Calculated properties

[hybrid DFT (HSE06)] hexagonal GaN, nickel at an interstitial site, charge-state-specific ground-state geometry (remark: not checked against measurements): thermodynamic transition level ε(+2/+1) relative to the valence band maximum at a hydrostatic volumetric strain of -1.5% = 1.287 eV, thermodynamic transition level ε(+2/+1) relative to the valence band maximum at a hydrostatic volumetric strain of +1.5% = 1.239 eV, ε(+2/+1) − E_VBM at -2% biaxial (001) strain = 1.149 eV, ε(+2/+1) − E_VBM at +2% biaxial (001) strain = 1.226 eV, CTL (+2/+1) from the valence band edge at -1% strain, [100] uniaxial loading, most favourable orientation = 1.189 eV, CTL (+2/+1) from the valence band edge at +1% strain, [100] uniaxial loading, most favourable orientation = 1.217 eV
[CCSD(T)//ωB97X-D3(BJ)] cleavage of the SiH3CH2CH2–SiH3 bond in gas-phase (CH2SiH3)2, parent molecule: 1,4-disilabutane (remark: not checked against measurements): bond cleavage energy at 0 K = 3.50 eV
[DFT (PBEsol)] polar orthorhombic (space group No. 29) Hf0.5Zr0.5O2 co-substituted with Ga (6.25% of cation sites) and Sc (6.25% of cation sites) plus compensating O-site vacancies (3.12% of O sites), at zero stress, single quasirandom Hf14Zr14Ga2Sc2O62 supercell without domain walls, tensor axes: 1 long axis, 3 along P (P = 0 in fluorite) (remark: not checked against measurements; a more distorted form of the stress-free polar phase is lower): elastic tensor component C11 = 307 GPa, elastic tensor component C22 = 353 GPa, elastic tensor component C33 = 353 GPa, elastic tensor component C23 = 123 GPa, elastic tensor component C13 = 96 GPa, elastic tensor component C12 = 119 GPa
[r2SCAN ΔSCF on r2SCAN+rVV10 geometries] pristine cobalt (0001) substrate, C atom (in C4H10Al; bonded to 3 H and C; one of 2 alike) of reacted AlEt3 (split into C4H10Al (on Co) and C2H5 (on Co)), areal coverage of 1.19 per square nanometer (remark: its lab check passed, but had no case like this; other products may be lower): C 1s core-level binding energy relative to E_F (calibrated against one experimental peak) = 284.29 eV
[HSE06 on r2SCAN geometries] amorphous In-Ga-Zn-O (In:Ga:Zn = 1:4:1), Ga atom (neighbours O at 1.90, 1.93, 1.93, 1.98 and 2.02 Å; nearest metal Ga at 2.97 Å; 3.43 Å from the defect) at interstitial H (charge 0; as H on metal; nearest metals Zn at 2.0 Å, Ga at 2.1 Å, Ga at 2.6 Å, Ga at 2.9 Å and Ga at 3.2 Å) (remark: a learned potential made the glass; this method's Ga and In couplings were 30 to 70% too small in two measured radicals; the isotropic part lacks core polarization; this form is never the stable one in HSE06): isotropic component of the ⁶⁹Ga hyperfine coupling tensor = -13.8 MHz, smallest-magnitude principal component of the ⁶⁹Ga HFC tensor = -13.1 MHz, principal ⁶⁹Ga HFCC (middle in magnitude) = -13.9 MHz, gallium-69 principal hyperfine parameter A of largest magnitude = -14.3 MHz
[ωB97M-V without VV10//ωB97X-D3(BJ)] gaseous WCp2H2, name: bis(cyclopentadienyl)dihydridotungsten (remark: not checked against measurements): isotropic static electronic polarizability = 20.7 Å^3
[r2SCAN+rVV10] amorphous Si3N4 film surface with NH2 and NH site densities of 4.3 and 4.3 nm⁻², respectively, reaction Ru(tmm)(CO)3 → Ru(tmm)(CO)2* + CO (Ru(tmm)(CO)3 = tricarbonyl(trimethylenemethane)ruthenium) at a full inhibitor layer of CF3COOH (bound by CF3COOH + NH2* → C2O2F3* + NH3; 3.4 per nm²), less one molecule per cell,, supercell area of 1.16 nm² (remark: not checked against measurements; its edge-sharing tetrahedra may be unusually reactive; one patch of a glass that a learned potential made; the slab has a lower form): reaction energy to the adsorbed products, relative to the separated reactants = 0.63 eV, reaction energy from the separated reactants to the separated products = 0.78 eV
[PBE0-D3(BJ)//ωB97X-D3(BJ)] the gas-phase dissociation VCl3(SH) → VCl3 + SH (remark: not checked against measurements): bond cleavage energy at 0 K = 2.25 eV
[DFT (r2SCAN)] amorphous In-Ga-Zn-O (In:Ga:Zn = 3:2:1), O atom (bonded to 3 In; 3.07 Å from the defect) at an O vacancy (charge 0; the missing O was bonded to 2 In, 1 Ga and 1 Zn; nearest metals Zn at 1.7 Å, Ga at 1.7 Å, In at 2.6 Å, In at 3.0 Å and In at 3.7 Å) (remark: not checked against measurements; a learned potential made the glass; with the core hole its sign may differ): O 1s XPS binding energy shift (initial-state approximation) referenced to the mean of all O sites in the defect-free film = -0.42 eV, O 1s binding energy shift in the initial-state approximation, relative to the same atom without the defect = 0.10 eV
[r2SCAN+rVV10] a free-standing (111) film of 2 cation layers cut from polar orthorhombic (Pca21) ZrO2, polar axis c, with 1 × (F⁻ added on the positive face and O replaced by F on the negative face) per 46 Å² cell (remark: not checked against measurements): average bond distance in metal layer 1 counting from the positively polarised surface = 2.118 angstrom, average bond distance in metal layer 2 counting from the positively polarised surface = 2.116 angstrom
[HSE06 ΔSCF on r2SCAN+rVV10 geometries] (101)-oriented α-cristobalite SiO2 with a single-silanol surface concentration of 4.9 × 10¹⁴ cm⁻², surface O atom (bonded to Si, and to Si of the adsorbate; level with the adsorbate-free surface's top heavy atom) beside the adsorbed product of the step O-SiMe2(NMe2)* + H → O-SiMe2(NMeCH2)* + H2 (earlier: SiMe2(NMe2)2 binds at O-H and loses NMe2 as HNMe2), areal coverage of 0.61 per square nanometer (remark: its lab check passed, but had no case like this; the product may have lower forms): O 1s core-electron binding energy (CEBE) from the adsorbate-free substrate's vacuum level on a scale anchored to one measured line = 537.62 eV, E_B(O 1s) − E_B(substrate O 1s) = -0.34 eV
[PBEsol on HSE06 geometries] zinc-blende SiGe (F-43m), silicon-site vacancy, an ordered alloy, charge -2, spin 1, about C3v symmetry, nucleus: Si with 4 Ge at 2.40 Å, 6.2 Å from the atom with the most spin, mean of 3 alike (remark: the ground state is unsure): site spin magnetisation (Voronoi-cell integration) = 0.012 electrons